Calculated properties

## Li4Si3GeO10 in P1
DFT (LDA) results
excess enthalpy over a mechanical mixture of Ccc2 Li2Si2O5 and Ccc2 Li2Ge2O5: 2.961 meV atom⁻¹